Calculated properties

Crystal, Symmetry, System, Theory, Result
Ba₂CuZn, R3m, -, r2SCAN, V/N 38 Å^3/atom
In3Ga2N5, R3m, "neutral Ga-on-In antisite (site 2 of 3), 30-atom cell", TPSSh, computed widest band gap in the vicinity of the Fermi level 0.638 eV; computed HOMO-LUMO gap 0.638 eV